Within r²SCAN+SOC, CsS<sub>2</sub>Sc (P6<sub>3</sub>/mmc) is found to have an electron effective mass of 0.58 mₑ.